Calculated properties

crystal & case & method & remark & E_seg relative to a substitutional site in bulk NiSi2 (negative if bound) [eV] \\
\hline
P substituting for Si at the Σ3 (111)[1-10] symmetric tilt grain boundary in fluorite NiSi2 & substituting on the most compressed Si site, one solute atom per 0.88 nm² & r2SCAN & not checked against measurements & -0.10 \\